First-principles data

rev-vdW-DF2 run on loss of one H atom from adsorbed CH₃NC to the Ir(111) surface, leaving CH₂NC* and H* (remark: this method missed its lab check) finished: transition-state energy relative to the adsorbed reactant = 0.76 eV
RPBE//rev-vdW-DF2 run on reaction cyclo[C(C(C)(CH2))CH(O)CC(C)CHCH]* → CH2C(C)CCHCHC(C)CCHO* on Ru(0001) finished: transition-state energy relative to the adsorbed reactant = 0.47 eV
RPBE//rev-vdW-DF2 run on loss of one H atom from adsorbed BH₂OH to the Mo(321) surface, leaving BHOH* and H* finished: transition-state energy relative to the adsorbed reactant = 0.18 eV, energy of the activated complex relative to the reactant in the gas phase = -1.09 eV
r2SCAN+rVV10//rev-vdW-DF2 run on CH₂NC(CH₃)NC dissociation into CH₃CNCH₂ and CN on the Ni-terminated (100) surface of δ-Ni₂Si (lattice axes b < a < c) (remark: the same calculation in rev-vdW-DF2 missed its lab check) finished: transition-state energy relative to the adsorbed reactant = 0.68 eV